Calculated properties

A substitutional Cd dopant in Si (charge +1, spin 3/2, about Td symmetry, nucleus: Si with 3 Si at 2.33 Å and 1 Cd at 2.58 Å, 2.58 Å from the atom with the most spin, mean of 4 alike) was studied in PBEsol on HSE06 geometries, where its net spin on the atom (in its Voronoi cell) equals 0.218 electrons. A defect pair of a H interstitial defect and an O interstitial in monoclinic HfO2 (charge 0, spin 1/2, about C1 symmetry, nucleus: Hf with 8 O at 2.04 to 2.30 Å, 2.18 Å from the atom with the most spin) was studied in DD-PBE0 on HSE06 geometries (remark: this charge is never the stable one), where its net spin on the atom (in its Voronoi cell) equals -0.008 electrons. A Cr atom occupying a Si lattice site in 4H-SiC (4H polytype, charge -1, spin 3/2, on the quasi-cubic site of Si, about Cs symmetry, nucleus: Si with 4 C at 1.85 to 1.91 Å, 3.12 Å from the atom with the most spin, mean of 2 alike) was studied in HSE06, where its net spin on the atom (in its Voronoi cell) equals 0.012 electrons, its net s spin on the atom (in its PAW sphere) equals 0.003 electrons and its net p spin on the atom (in its PAW sphere) equals 0.005 electrons. Within r2SCAN on HSE06 geometries, a defect pair of an As atom occupying a Si lattice site and a Ge atom occupying a Si lattice site in alpha-quartz SiO2 (charge 0, spin 1/2, about C1 symmetry, nucleus: Si with 4 O at 1.61 to 1.62 Å, 3.18 Å from the atom with the most spin) (remark: this charge is never the stable one) is found to have a net spin on the atom (in its Voronoi cell) of 0.005 electrons.